Simulation summary

[CAM-B3LYP] Ra2FeTaO6 (Fm-3m) (remark: not the ground state): calculated widest gap near the Fermi level = 5.817 eV, calculated gap between filled and empty levels = 5.817 eV, largest spin moment on one atom = 4.240 μB
[DFT-PBEsol] K4RuN6O12 (R-3), neutral K vacancy (site 2 of 2), 46-atom cell (remark: doubtful: the run may have ended in a false, metastable or unconverged electronic or spin state): calculated widest gap near the Fermi level = 2.330 eV, calculated gap between filled and empty levels = 0.000 eV